Computed values

amorphous Si3N4 with 4.3 NH2 and 4.3 NH per nm², reaction N-H* + SiH3Cl → N-SiH3* + HCl, 1.16 nm² cell, gas at 10 Pa | transition-state theory on optB88-vdW//r2SCAN+rVV10 (remark: r2SCAN+rVV10 missed its lab check on sticking probabilities; its edge-sharing tetrahedra may be unusually reactive; one patch of a glass that a learned potential made; the adsorbed by-product has given its proton to another atom; the slab has a lower form) | log10 of the rate constant of the reverse reaction in s⁻¹ at 250 °C 5.5
W (110), bare, reaction HfCp2Me2 → Hf(C5H5)2Me* + Me* (HfCp2Me2 = bis(cyclopentadienyl)dimethylhafnium) at a full inhibitor layer of ethanol (bound by EtOH → C2H5O* + ½ H2; 6.7 per nm²), less one molecule per cell,, 1.48 nm² surface unit cell, gas-phase pressure of 10 Pa | transition-state theory on optB88-vdW//r2SCAN+rVV10 (remark: not checked against measurements; a product has no bond to the surface, and might desorb; an unconfirmed saddle; the reference layer relaxed to a lower form; with estimated vibrations) | log10 of the rate constant of the reverse reaction in s⁻¹ at 250 °C 2.3
clean TiN(100), reaction [C4H9O3P]H* + MoOCl4 → [C4H9O3P]MoOCl3* + HCl at a full inhibitor layer of butylphosphonic acid (bound by BuPO3H2 → PC4H10O3* + ½ H2; 5.6 per nm²), less one molecule per cell,, 1.78 nm² surface unit cell, gas-phase pressure of 10 Pa | transition-state theory on optB88-vdW//r2SCAN+rVV10 (remark: not checked against measurements; each molecule is taken to wait as the bound ion; with estimated vibrations) | log10 of the rate constant of the reverse reaction in s⁻¹ at 400 °C 3.3 | lg of the reactive collision probability at the surface at 400 °C -5.2
Ru (0001), bare, reaction Hf(NMe2)4 → C8H23HfN4* + H* (by C-H scission; Hf(NMe2)4 = tetrakis(dimethylamido)hafnium) at a full inhibitor layer of CF3COOH (bound by CF3COOH → C2O2F3* + ½ H2; 6.3 per nm²), 1.57 nm² surface unit cell, gas-phase pressure of 10 Pa | transition-state theory on r2SCAN+rVV10 (remark: not checked against measurements; a higher saddle may lie on the way; other bonds change too; the inhibitors move aside, over an unknown barrier; with estimated vibrations) | log10 of the rate constant of the reverse reaction in s⁻¹ at 250 °C 0.7 | lg of the reactive collision probability at the surface at 250 °C -27.6
Cu (111), bare, reaction Mo(cht)(CO)3 → C10H7MoO3* + H* (by C-H scission; Mo(cht)(CO)3 = tricarbonyl(cycloheptatriene)molybdenum), 0.88 nm² surface unit cell, gas-phase pressure of 10 Pa | transition-state theory on rev-vdW-DF2//r2SCAN+rVV10 (remark: this method missed its lab check on sticking probabilities; crowded by its periodic images) | log10 of the rate constant of the reverse reaction in s⁻¹ at 250 °C 7.6 | lg of the reactive collision probability at the surface at 250 °C -3.2
Mo (110), bare, reaction MoCp2H2 → C10H11Mo* + H* (by C-H scission; MoCp2H2 = bis(cyclopentadienyl)dihydridomolybdenum) at a full inhibitor layer of acetylacetone (enol) (bound by Hacac → C5H7O2* + ½ H2; 3.3 per nm²), 1.54 nm² surface unit cell, gas-phase pressure of 10 Pa | transition-state theory on optB88-vdW//r2SCAN+rVV10 (remark: not checked against measurements; a higher saddle may lie on the way; a product has no bond to the surface, and might desorb; with estimated vibrations) | log10 of the rate constant of the reverse reaction in s⁻¹ at 250 °C -5.7
amorphous HfO₂ surface with an OH density of 6.7 nm⁻², reaction O-H* + Ru(EtCp)2 → O-Ru(EtCp)* + EtCpH (Ru(EtCp)2 = bis(ethylcyclopentadienyl)ruthenium) at a full inhibitor layer of acetic acid (bound by AcOH + OH* → C2H3O2* + H2O; 6.7 per nm²), less one molecule per cell,, 1.19 nm² surface unit cell, gas-phase pressure of 10 Pa | transition-state theory on ωB97M-V//r2SCAN+rVV10 (remark: not checked against measurements; a surface atom is drawn up, over an unknown barrier; an unconfirmed saddle; one patch of a glass that a learned potential made; other bonds change too; with estimated vibrations) | log10 of the rate constant of the reverse reaction in s⁻¹ at 250 °C 7.6
F-terminated amorphous Al₂O₃ (7.2 F nm⁻²), reaction F* + HfCl4 → Cl* + HfFCl3, 1.11 nm² surface unit cell, gas-phase pressure of 10 Pa | transition-state theory on rev-vdW-DF2//r2SCAN+rVV10 (remark: this method missed its lab check on sticking probabilities; a higher saddle may lie on the way; a lower path may exist; one patch of a glass that a learned potential made; other bonds change too; the saddle may be that of another motion; the slab has a lower form; with estimated vibrations) | log10 of the rate constant of the reverse reaction in s⁻¹ at 250 °C 5.1 | lg of the reactive collision probability at the surface at 250 °C -1.5
wurtzite CoO(0001) with 5.7 bridging OH per nm² (a model of native cobalt oxide), reaction O-H* + Hf(OiPr)4 → O-Hf(OiPr)3* + iPrOH (Hf(OiPr)4 = tetraisopropoxohafnium), 1.40 nm² surface unit cell, gas-phase pressure of 10 Pa | transition-state theory on HSE06-D3(BJ)//r2SCAN+rVV10 (remark: r2SCAN+rVV10 missed its lab check on sticking probabilities) | log10 of the rate constant of the reverse reaction in s⁻¹ at 250 °C 12.8 | lg of the reactive collision probability at the surface at 250 °C 0.0